Calculated properties

At the DFT-r2SCAN level, NbRuTi2 [No. 123] shows an intrinsic resistivity at 300 K of 37.1 μΩ·cm.

At the DFT-r2SCAN level, MoW [No. 12] (on the lattice of TaMo) shows an intrinsic resistivity at 300 K of 7.1 μΩ·cm.

At the DFT-PBEsol level, AgGa [No. 166] shows an intrinsic resistivity at 300 K of 8.8 μΩ·cm.

According to DFT-PBEsol, Al3NiPd2 [No. 123] has an intrinsic resistivity at 300 K of 8.3 μΩ·cm.